At the PET-OMat-S (machine-learned potential) level, O13 Pb4 Sb2 Zr2 in Imm2, no. 44 (uniaxial [100] strain of -2.4%) shows an energy relative to the unstrained cell of 4.902 meV/atom and a uniaxial stress, positive in tension of -4.468 GPa.
At the AM05 level, Nb1 O4 W1 in Cmmm, no. 65 (+1.6% (001) biaxial strain, out-of-plane dimension fixed) shows an energy relative to the unstrained cell of 12.12 meV/atom and a mean in-plane stress, positive in tension of 10.23 GPa.
According to PBE+D3(BJ), ordered WS1.25Se0.75 in Cm, no. 8 (+2% biaxial strain parallel to (100)) has an energy relative to the unstrained cell of 11.77 meV/atom and a mean in-plane stress, positive in tension of 5.096 GPa.
According to MACE-MPA-0 (machine-learned potential), Al10 Cu4 Ru1 in R-3m, no. 166 (+1.6% biaxial strain parallel to (0001)) has an energy relative to the unstrained cell of 4.639 meV/atom and a mean in-plane stress, positive in tension of 2.784 GPa.
At the CHGNet 0.3.0 (machine-learned potential) level, cubic AlAs (+0.5% biaxial strain parallel to (001)) shows an energy relative to the unstrained cell of 0.005 meV/atom and a mean in-plane stress, positive in tension of 0.087 GPa.
According to GGA-PBEsol, Na6S5O in P3 (-1% uniaxial strain along [1-100]) has an energy relative to the unstrained cell of 0.266 meV/atom and a uniaxial stress, positive in tension of -0.387 GPa.
At the PET-OMat-S (machine-learned potential) level, Mg1 Nd1 in P4/mmm, no. 123 (-1% biaxial strain parallel to (001)) shows an energy relative to the unstrained cell of 0.628 meV/atom and a mean in-plane stress, positive in tension of -0.345 GPa.
At the GGA-PBE level, Al1 O4 Ta1 in Cmmm, no. 65 ([100]–[001] shear strain: +5.4%) shows an energy relative to the unstrained cell of 10.14 meV/atom and a shear stress of 5.668 GPa.
According to SevenNet-l3i5+D3(BJ) (machine-learned potential), In2 N8 Sc5 Y1 in R3m, no. 160 (uniaxial [11-20] strain of +3%) has an energy relative to the unstrained cell of 9.295 meV/atom and a uniaxial stress, positive in tension of 8.123 GPa.
According to PET-MAD-S 1.6 (machine-learned potential), wurtzite MgTe (+1% biaxial strain parallel to (11-20)) has an energy relative to the unstrained cell of 1.222 meV/atom and a mean in-plane stress, positive in tension of 0.554 GPa.
At the GGA-PBE level, N3 Nb1 Ta2 in P-6, no. 174 (-0.75% biaxial strain parallel to (10-10)) shows an energy relative to the unstrained cell of 2.547 meV/atom and a mean in-plane stress, positive in tension of -4.551 GPa.
At the PET-OMat-S (machine-learned potential) level, Ge1 Ni2 Pt2 Si3 in Pm, no. 6 (-1.6% biaxial strain parallel to (001)) shows an energy relative to the unstrained cell of 5.827 meV/atom and a mean in-plane stress, positive in tension of -4.161 GPa.
According to GGA-PBEsol, zinc-blende InP in F-43m, no. 216 ([110]–[001] shear strain: +3.6%) has an energy relative to the unstrained cell of 4.486 meV/atom and a shear stress of 1.577 GPa.
According to PET-OMat-S (machine-learned potential), 10H-ZnS (-1.5% biaxial strain parallel to (10-10)) has an energy relative to the unstrained cell of 3.790 meV/atom and a mean in-plane stress, positive in tension of -2.009 GPa.
At the r²SCAN level, ordered Ga0.5Al1.5O3 in R3, no. 146 ([1-100]–[11-20] shear strain: +6.75%) (remark: doubtful: it includes the strain energy of another functional's geometry) shows an energy relative to the unstrained cell of 17.69 meV/atom.
According to SevenNet-l3i5 (machine-learned potential), Ge2 Ni1 Pd1 in Pmc2_1, no. 26 (uniaxial [010] strain of -1.5%) has an energy relative to the unstrained cell of 0.628 meV/atom and a uniaxial stress, positive in tension of -0.871 GPa.
At the GGA-PBEsol level, Ge1 Si5 in C2/m, no. 12 (uniaxial [010] strain of -1%) shows an energy relative to the unstrained cell of 0.991 meV/atom and a uniaxial stress, positive in tension of -1.556 GPa.
At the DFT-LDA level, a sheet of Sn2Ge2S4TeSe3 (-1.6% biaxial strain in its plane) shows an energy relative to the unstrained cell of 6.283 meV/atom and a mean in-plane stress, positive in tension of -1.633 N/m.
At the GGA-PBEsol level, K3 O8 Ta1 in I-42m, no. 121 (-1.5% biaxial strain parallel to (001)) shows an energy relative to the unstrained cell of 2.237 meV/atom and a mean in-plane stress, positive in tension of -1.644 GPa.
According to DFT-LDA, alpha-LiMgP (uniaxial [110] strain of -0.5%) has an energy relative to the unstrained cell of 0.158 meV/atom and a uniaxial stress, positive in tension of -0.548 GPa.
At the GGA-PBE level, ordered SnS0.5Se0.5 in P4/mmm, no. 123 (uniaxial [100] strain of +0.8%) shows an energy relative to the unstrained cell of 0.317 meV/atom and a uniaxial stress, positive in tension of 0.476 GPa.
According to MACE-MPA-0 (machine-learned potential), Ge1 Si1 Ti1 in C2/c, no. 15 (uniaxial [001] strain of +1%) has an energy relative to the unstrained cell of 1.275 meV/atom and a uniaxial stress, positive in tension of 2.689 GPa.
At the PBE+D3(BJ) level, Hf3 Nb1 S8 in P2/m, no. 10 (uniaxial [010] strain of +3%) shows an energy relative to the unstrained cell of 7.706 meV/atom and a uniaxial stress, positive in tension of 3.941 GPa.
According to PET-OMAD-S (machine-learned potential), Nb1 O10 Sb1 Ta2 in Pm, no. 6 (uniaxial [100] strain of +1%) has an energy relative to the unstrained cell of 1.860 meV/atom and a uniaxial stress, positive in tension of 3.701 GPa.
At the GGA-PBE level, a two-dimensional crystal of Hf1 Se2 Te2 Ti1 (in-plane strain: +1%, biaxial) shows an energy relative to the unstrained cell of 1.347 meV/atom and a mean in-plane stress, positive in tension of 0.598 N/m.
At the PET-OMAD-S+D3(BJ) (machine-learned potential) level, Ge1 Sc2 Se1 Te3 in Imm2, no. 44 (+3% [010] uniaxial strain, lateral dimensions fixed) shows an energy relative to the unstrained cell of 10.42 meV/atom and a uniaxial stress, positive in tension of 4.101 GPa.
According to PET-OMat-S+D3(BJ) (machine-learned potential), ordered Ga0.5Al0.5Sb in Cm, no. 8 (+3% [010] uniaxial strain, lateral dimensions fixed) has an energy relative to the unstrained cell of 7.308 meV/atom and a uniaxial stress, positive in tension of 2.684 GPa.
According to MACE-MPA-0 (machine-learned potential), TaNbCo6 in P4/mmm (+1% uniaxial strain along [100]) has an energy relative to the unstrained cell of 0.802 meV/atom and a uniaxial stress, positive in tension of 2.118 GPa.
According to PET-MAD-S 1.6 (machine-learned potential), ordered Ge0.875Si0.125 in Pmm2, no. 25 (-3% biaxial strain parallel to (100)) has an energy relative to the unstrained cell of 18.19 meV/atom and a mean in-plane stress, positive in tension of -4.471 GPa.
According to CHGNet 0.3.0 (machine-learned potential), monoclinic NiWO4 (uniaxial [100] strain of -1.2%) has an energy relative to the unstrained cell of 0.492 meV/atom and a uniaxial stress, positive in tension of -1.190 GPa.
According to CHGNet 0.3.0 (machine-learned potential), AlBNAs in R3m (-0.75% biaxial strain in the (0001) plane) has an energy relative to the unstrained cell of 0.635 meV/atom and a mean in-plane stress, positive in tension of -1.043 GPa.
According to GGA-PBEsol, Cu2 Ga1 In1 O4 in P-3m1, no. 164 (+2% [0001] uniaxial strain, lateral dimensions fixed) has an energy relative to the unstrained cell of 5.819 meV/atom and a uniaxial stress, positive in tension of 7.819 GPa.